Calculated properties

BaZnSb2 in P21/m by r2SCAN+rVV10 => width of the hyperbolic range of photon energy 0.00 eV, chroma C* 9, lightness L* 68, redness a* 5, yellowness b* -8, share of sunlight that a flat surface absorbs 57 %
barium lead sulfide (BaPb<sub>2</sub>S<sub>3</sub>) in P-3m1, no. 164 by r2SCAN+rVV10 => computed least direct gap 1.49 eV
palladium tin sulfide (Pd<sub>3</sub>Sn<sub>2</sub>S<sub>2</sub>) in R-3m, no. 166 by DFT (r2SCAN) => magnetic moment 0.00 μB per atom
lithium cadmium indium oxide (LiCdInO<sub>3</sub>) in Imm2, no. 44 by DFT (r2SCAN) => formation energy -1.69 eV per atom
NaSnF3 in P63mc by DFT (r2SCAN) => formation energy -2.62 eV per atom
Ca2AlSbO6 in P21/c, element: Sb by r2SCAN, harmonic => root-mean-square displacement of Sb along one axis at 298 K by r2SCAN 0.049 Å
sodium palladium phosphide (NaPdP) in P4/mmm, no. 123 by DFT (r2SCAN) => formation energy -0.37 eV per atom
LiZrPtTl intermetallic in F-43m, no. 216 by r2SCAN+rVV10 => density 11.88 g/cm³, cohesive energy 4.67 eV/atom
KSrTiNbO6 in F-43m by r2SCAN+rVV10 => volume 12.3 Å³ per atom
Hg3TiMoO2F8 in P2_1, No. 4 by DFT (r2SCAN) => density 5.94 g/cm³, energy above competing phases 5 meV/atom, cohesive energy 4.04 eV/atom
YPt3H3 in P63/mmc by r2SCAN, intrinsic part, bands filled at 300 K => spin Hall conductivity in r2SCAN 565 ħ/e S/cm, spin Hall conductivity in r2SCAN with the spin along its own flow 443 ħ/e S/cm
K<sub>2</sub>Ce(BO<sub>3</sub>)<sub>2</sub> in R-3m, no. 166 by DFT (r2SCAN) (remark: or more) => electron mass in the lightest direction 50 mₑ, electron mass in the heaviest direction 50 mₑ